According to ωB97M-V/C-PCM//B3LYP-D4, Mo-N scission by H₃PO₄ at an oxidized Mo nitride surface (aqueous, cluster model MoO₂(OH)-NHMoO₂OH) (3 additional explicit H₂O, etchant at 1 mol L⁻¹, path starting with binding of the new group at the metal center) (remark: this method missed its lab check; in ωB97M-V/SMD it lies below a neighboring minimum, so is no barrier from that side; includes the metal's uptake of water; the metal may hold too few waters; forms with a further bridge, which can be much lower, were left out) has a ΔG‡(TS2, H transfer) measured from the separated reactants at 25 °C of -25.9 kJ mol⁻¹.
According to ωB97M-V/C-PCM//B3LYP-D4, the aqueous Si(OH)₃-OPO(OH)₂ + H₃O⁺ reaction (acid hydrolysis of the Si–O bond, cluster model of phosphosilicate glass) (with 3 extra explicit water molecules and 1 M etchant, via an associative route) (remark: this method missed its lab check; in ωB97M-V/SMD it lies below a neighboring minimum, so is no barrier from that side; probably too high, as the hydronium must stay beside the bond) has a ΔG‡(TS2, H transfer) measured from the separated reactants at 25 °C of 45.5 kJ mol⁻¹.
According to PBE0-D3(BJ)/SMD//B3LYP-D4, the aqueous cleavage of the Si-O bond of SiF-O at a bridgehead of the cage Si(OSiH2O)3SiH (a cluster model of SiO2) by HF with H3O⁺ (associative reaction path, 1 M etchant as a preformed complex, 3 added explicit waters) (remark: this method missed its lab check; in ωB97M-V/SMD it lies below a neighboring minimum, so is no barrier from that side) has a ΔG‡(TS2, H transfer) measured from the separated reactants at 25 °C of 53.2 kJ mol⁻¹ and a Gibbs free energy of TS3 (Si-O bond cleavage) relative to the separated reactants at 25 °C of 55.0 kJ mol⁻¹.
According to PBE0-D3(BJ)/SMD//B3LYP-D4, HF-induced Si-Cl cleavage in Si(SiH₃)₃-Cl (halogen-etched Si cluster model, aqueous) (microsolvated with 1 extra H2O, 1 mol·L⁻¹ etchant, associative (via adduct)) (remark: this method missed its lab check; no saddle was found, so a constrained structure stands in for it; in ωB97M-V/SMD it lies below a neighboring minimum, so is no barrier from that side) has a G(TS2) − G(separated reactants) for the Si–Cl bond-breaking step at 25 °C of 49.5 kJ mol⁻¹.
According to PBE0-D3(BJ)/SMD//B3LYP-D4, HCl-mediated Ge–O bond scission in the SiGe model cluster GeH(SiH₃)₂-OH in water (associative reaction path, 1 M etchant as a preformed complex, 3 added explicit waters) (remark: this method missed its lab check; no saddle was found, so a constrained structure stands in for it) has a G(TS2) − G(separated reactants) for the Ge–O bond-breaking step at 25 °C of -4.4 kJ mol⁻¹.
According to PBE0-D3(BJ)/SMD//B3LYP-D4, the aqueous cleavage of the Si-P bond of SiH2(OH)-PH2 (a cluster model of phosphorus-doped silicon) by OH⁻ with N(CH3)4⁺ (associative reaction path, 1 M etchant as a preformed complex, 3 added explicit waters) (remark: this method missed its lab check; in ωB97M-V/SMD it lies below a neighboring minimum, so is no barrier from that side) has a G(TS2) − G(separated reactants) for the Si–P bond-breaking step at 25 °C of 3.2 kJ mol⁻¹.
At the LC-ωPBE-D3(BJ)/SMD//B3LYP-D4 level, the aqueous cleavage of the Si-N bond of Si(OSiH3)3-NHSiH3 (a cluster model of silicon oxynitride) by HO2⁻ (keeping its O-O bond) (with 3 extra explicit water molecules and 1 M etchant, via an associative route) (remark: this method missed its lab check; in ωB97M-V/SMD it lies below a neighboring minimum, so is no barrier from that side) shows a ΔG‡(TS2, H transfer) measured from the separated reactants at 25 °C of 27.8 kJ mol⁻¹ and a Gibbs free energy of TS3 (Si-N bond cleavage) relative to the separated reactants at 25 °C of 35.8 kJ mol⁻¹.
At the ωB97M-V/SMD//B3LYP-D4 level, the aqueous cleavage of the Zr-O bond of Zr(OH)3-OZr(OH)3 (a cluster model of ZrO2) by H3PO4 (3 further explicit waters, etchant at 1 mol/L, a path on which the metal first binds the new group) (remark: this method missed its lab check; includes the metal's uptake of water; the metal may hold too few waters; forms with a further bridge, which can be much lower, were left out) shows a ΔG‡(TS2, H transfer) measured from the separated reactants at 25 °C of -111.9 kJ mol⁻¹ and a Gibbs free energy of TS3 (Zr-O bond cleavage) relative to the separated reactants at 25 °C of -84.4 kJ mol⁻¹.
At the r²SCAN-D4/SMD//B3LYP-D4 level, the Al-P hydrolysis step in acidic wet etching of AlP (modeled by the Al(OH)₂(H₂O)-PH₂ cluster) with aqueous H₃O⁺ (reactants plus 3 explicit H2O, etchant conc. 1 M, hydrolysis route) (remark: this method missed its lab check; in ωB97M-V/SMD it lies below a neighboring minimum, so is no barrier from that side; includes the metal's uptake of water; the metal may hold too few waters) shows a G(TS2) − G(separated reactants) for the Al–P bond-breaking step at 25 °C of -69.2 kJ mol⁻¹.
According to ωB97M-V/C-PCM//B3LYP-D4, Si–N bond cleavage by aqueous OH⁻ in the silicon nitride cluster model Si(NH₂)₃-NH₂ (microsolvated with 1 extra H2O, 1 mol·L⁻¹ etchant, associative (via adduct)) (remark: this method missed its lab check; in ωB97M-V/SMD it lies below a neighboring minimum, so is no barrier from that side; with so few waters the separated reactants lie too high, so the etchant seems too reactive) has a ΔG‡(TS2, H transfer) measured from the separated reactants at 25 °C of 26.5 kJ mol⁻¹.
At the r²SCAN-D4/SMD//B3LYP-D4 level, the aqueous cleavage of the Si-Sb bond of Si(OH)3-SbH2 (a cluster model of antimony-doped silicon) by F⁻ (with 3 extra explicit water molecules and 1 M etchant, via an associative route) (remark: this method missed its lab check; no saddle was found, so a constrained structure stands in for it) shows a G(TS2) − G(separated reactants) for the Si–Sb bond-breaking step at 25 °C of 15.3 kJ mol⁻¹.
At the r²SCAN-D4/SMD//B3LYP-D4 level, the splitting of the germanium model compound Ge(GeH₃)₂(OH)-GeH₃ at the Ge-Ge bond by the NH₂O⁻ anion in water (with 3 extra explicit water molecules and 1 M etchant, via an associative route) (remark: this method missed its lab check; no saddle was found, so a constrained structure stands in for it) shows a Gibbs free energy ΔG at 25 °C of the second transition state, in which the Ge–Ge bond breaks, referenced to infinitely separated reactants of 65.3 kJ mol⁻¹.
According to r²SCAN-D4/SMD//B3LYP-D4, the aqueous cleavage of the Si-O bond of Si(OH)F2-OSiH3 (a cluster model of SiO2) by H3PO4 (2 further explicit waters, etchant at 1 mol/L, associative path) (remark: this method missed its lab check; in ωB97M-V/SMD it lies below a neighboring minimum, so is no barrier from that side) has a ΔG‡(TS2, H transfer) measured from the separated reactants at 25 °C of 37.0 kJ mol⁻¹ and a Gibbs free energy of TS3 (Si-O bond cleavage) relative to the separated reactants at 25 °C of 41.6 kJ mol⁻¹.
At the ωB97M-V/SMD//B3LYP-D4 level, silicon native-oxide cluster Si(OSiH₃)(SiH₃)₂-H: hydrolytic Si-H cleavage by water assisted by H₃PO₄ in aqueous solution (with 3 extra explicit water molecules and 1 M etchant, via an associative route) (remark: this method missed its lab check; in ωB97M-V/SMD it lies below a neighboring minimum, so is no barrier from that side) shows a ΔG(TS2, 2 H transfers) vs. separated reactants at 25 °C of 87.8 kJ mol⁻¹.
At the ωB97M-V/C-PCM//B3LYP-D4 level, Si-Cl scission by OH⁻ (aq., Si(SiH₃)₃-Cl cluster for post-halogen-etch Si) (with 4 extra explicit water molecules and 1 M etchant, via an associative route) (remark: this method missed its lab check; in ωB97M-V/SMD it lies below a neighboring minimum, so is no barrier from that side) shows a Gibbs energy change from the separated reactants to transition state 2 (Si–Cl bond scission accompanied by 2 hydrogen transfers) at 25 °C of -1.0 kJ mol⁻¹.
At the ωB97M-V/C-PCM//B3LYP-D4 level, OH⁻-induced Si–Si cleavage of SiH₂(SiH₃)-SiH₃ in water (cluster model for Si) (without additional explicit water molecules, etchant 1 mol L⁻¹, associative route) (remark: this method missed its lab check; no saddle was found, so a constrained structure stands in for it; with so few waters the separated reactants lie too high, so the etchant seems too reactive) shows a Gibbs free energy ΔG at 25 °C of the second transition state, in which the Si–Si bond breaks, referenced to infinitely separated reactants of -37.6 kJ mol⁻¹.
At the ωB97M-V/C-PCM//B3LYP-D4 level, the aqueous oxidation of the Ge-Ge bond of Ge(OH)F2-GeH3 (a cluster model of germanium) by H2O2 (3 further explicit waters, etchant at 1 mol/L, multistep oxidation) (remark: this method missed its lab check; in ωB97M-V/SMD it lies below a neighboring minimum, so is no barrier from that side) shows a ΔG‡(TS2, H transfer) measured from the separated reactants at 25 °C of 22.0 kJ mol⁻¹.
According to ωB97M-V/SMD//B3LYP-D4, the wet-etch step in which aqueous OH⁻ breaks the Si-O bond of the SiO₂ cluster model Si(OH)F₂-OSiH₃ (with 4 extra explicit water molecules and 1 M etchant, via an associative route) (remark: this method missed its lab check; in ωB97M-V/SMD it lies below a neighboring minimum, so is no barrier from that side) has a ΔG(TS2, 2 H transfers) vs. separated reactants at 25 °C of 9.6 kJ mol⁻¹.
According to ωB97M-V/C-PCM//B3LYP-D4, B–N bond cleavage in B(NH₂)₂–NHB(NH₂)₂ (cluster model of BN) by aqueous HF₂⁻ (with 3 extra explicit water molecules and 1 M etchant, via an associative route) (remark: this method missed its lab check; in ωB97M-V/SMD it lies below a neighboring minimum, so is no barrier from that side) has a ΔG‡(TS2, H transfer) measured from the separated reactants at 25 °C of 66.7 kJ mol⁻¹ and a free energy of the H-transfer transition state TS3 relative to the isolated reactants at 25 °C of 69.4 kJ mol⁻¹.
At the r²SCAN-D4/SMD//B3LYP-D4 level, Ge–Ge bond cleavage by water in the Ge cluster model Ge(GeH₃)(OH)₂-GeH₃ in the aqueous phase (direct reaction in pure water with 2 more waters included explicitly, no intermediate adduct) (remark: this method missed its lab check; in ωB97M-V/SMD it lies below a neighboring minimum, so is no barrier from that side) shows a ΔG‡(TS2, H transfer) measured from the separated reactants at 25 °C of 107.0 kJ mol⁻¹.
According to r²SCAN-D4/SMD//B3LYP-D4, the aqueous cleavage of the Si-F bond of Si(SiH3)3-F (a cluster model of silicon after a halogen's etch) by water (4 further explicit waters, in pure water, associative path) (remark: this method missed its lab check; in ωB97M-V/SMD it lies below a neighboring minimum, so is no barrier from that side) has a ΔG‡(TS2, H transfer) measured from the separated reactants at 25 °C of 58.1 kJ mol⁻¹ and a relative Gibbs energy of transition state 3 (Si-F cleavage and 3 H transfers, separated reactants = 0, 25 °C) of 64.3 kJ mol⁻¹.
At the DLPNO-CCSD(T)/CBS//B3LYP-D4 plus ωB97M-V/SMD solvation level, Si–O bond cleavage in SiF₃-OSiH₃ (a cluster model of SiO₂) by F⁻ in aqueous solution (without additional explicit water molecules, etchant 1 mol L⁻¹, associative route) (remark: this method missed its lab check; no saddle was found, so a constrained structure stands in for it; with so few waters the separated reactants lie too high, so the etchant seems too reactive) shows a G(TS2) − G(separated reactants) for the Si–O bond-breaking step at 25 °C of 27.9 kJ mol⁻¹.
At the PBE0-D3(BJ)/SMD//B3LYP-D4 level, H₃PO₄-mediated Al–Sb bond scission in the AlSb model cluster Al(OH)₂(H₂O)-SbH₂ in water (3 additional explicit H₂O, etchant at 1 mol L⁻¹, path starting with binding of the new group at the metal center) (remark: this method missed its lab check; includes the metal's uptake of water; the metal may hold too few waters) shows a G(TS2) − G(separated reactants) for the Al–Sb bond-breaking step at 25 °C of -14.6 kJ mol⁻¹, a Gibbs energy of the second intermediate relative to the separated reactants (with the bond broken and a new group other than water on the metal, 25 °C) of -46.1 kJ/mol and a free energy of the H-transfer transition state TS3 relative to the isolated reactants at 25 °C of -43.8 kJ mol⁻¹.
According to DLPNO-CCSD(T)/CBS//B3LYP-D4 plus ωB97M-V/SMD solvation, the aqueous cleavage of the Si-O bond of Si(OH)F2-OH by F⁻ with NH4⁺ (associative reaction path, 1 M etchant as a preformed complex, 3 added explicit waters) (remark: this method missed its lab check; in ωB97M-V/SMD it lies below a neighboring minimum, so is no barrier from that side) has a ΔG(TS2, 2 H transfers) vs. separated reactants at 25 °C of 33.9 kJ mol⁻¹.
According to LC-ωPBE-D3(BJ)/SMD//B3LYP-D4, the aqueous cleavage of the Si-N bond of Si(SiH3)3-NHSiH3 (a cluster model of silicon-rich nitride) by HF with H3O⁺ (associative reaction path, 1 M etchant as a preformed complex, 3 added explicit waters) (remark: this method missed its lab check; no saddle was found, so a constrained structure stands in for it) has a G(TS2) − G(separated reactants) for the Si–N bond-breaking step at 25 °C of 10.6 kJ mol⁻¹.
At the ωB97M-V/C-PCM//B3LYP-D4 level, the Al-P hydrolysis step in acidic wet etching of AlP (modeled by the AlCl₂(H₂O)-PH₂ cluster) with aqueous H₃O⁺ (reactants plus 3 explicit H2O, etchant conc. 1 M, hydrolysis route) (remark: this method missed its lab check; the vibrations don't confirm a saddle; includes the metal's uptake of water; the metal may hold too few waters) shows a G(TS2) − G(separated reactants) for the Al–P bond-breaking step at 25 °C of -81.8 kJ mol⁻¹.
At the ωB97M-V/C-PCM//B3LYP-D4 level, H₃PO₄-mediated Ga–P bond scission in the GaP model cluster Ga(OH)₂(H₂O)-PH₂ in water (3 additional explicit H₂O, etchant at 1 mol L⁻¹, path starting with binding of the new group at the metal center) (remark: this method missed its lab check; includes the metal's uptake of water; the metal may hold too few waters) shows a ΔG‡(TS2, H transfer) measured from the separated reactants at 25 °C of 23.0 kJ mol⁻¹.
According to ωB97M-V/C-PCM//B3LYP-D4, NH₃-induced Si-Cl cleavage in Si(SiH₃)₃-Cl (halogen-etched Si cluster model, aqueous) (with 3 extra explicit water molecules and 1 M etchant, via an associative route) (remark: this method missed its lab check; no saddle was found, so a constrained structure stands in for it) has a G(TS2) − G(separated reactants) for the Si–Cl bond-breaking step at 25 °C of 32.3 kJ mol⁻¹.
According to ωB97M-V/SMD//B3LYP-D4, OH⁻-induced Si–Si cleavage of Si(SiH₃)₃-SiH₃ in water (cluster model for Si) (with 3 extra explicit water molecules and 1 M etchant, via an associative route) (remark: this method missed its lab check; no saddle was found, so a constrained structure stands in for it; in ωB97M-V/SMD it lies below a neighboring minimum, so is no barrier from that side) has a Gibbs free energy ΔG at 25 °C of the second transition state, in which the Si–Si bond breaks, referenced to infinitely separated reactants of 40.7 kJ mol⁻¹.
According to ωB97M-V/C-PCM//B3LYP-D4, Si–Si bond scission in SiH₃-SiH₃ (Si cluster model) by aqueous HF₂⁻ (with 2 extra explicit water molecules and 1 M etchant, via an associative route) (remark: this method missed its lab check; no saddle was found, so a constrained structure stands in for it) has a Gibbs free energy ΔG at 25 °C of the second transition state, in which the Si–Si bond breaks, referenced to infinitely separated reactants of 86.6 kJ mol⁻¹.
According to ωB97M-V/SMD//B3LYP-D4, aqueous H2O attack, assisted by H₃PO₄, on the Si-O bond of the SiH(CH₃)₂-OSiH₃ cluster (silylated oxide or low-k film model) (with 3 extra explicit water molecules and 1 M etchant, via an associative route) (remark: this method missed its lab check; in ωB97M-V/SMD it lies below a neighboring minimum, so is no barrier from that side) has a free-energy change from the separated reactants to the second transition state (Si–O bond scission accompanied by hydrogen transfer) at 25 °C of 91.3 kJ mol⁻¹.
According to PBE0-D3(BJ)/SMD//B3LYP-D4, the aqueous cleavage of the Si-N bond of the silicon oxynitride cluster model Si(OSiH₃)(NH₂)₂-NHSiH₃ by HF with H₃PO₄ (associative reaction path, 1 M etchant as a preformed complex, 3 added explicit waters) (remark: this method missed its lab check; in ωB97M-V/SMD it lies below a neighboring minimum, so is no barrier from that side) has a ΔG‡(TS2, H transfer) measured from the separated reactants at 25 °C of -53.1 kJ mol⁻¹.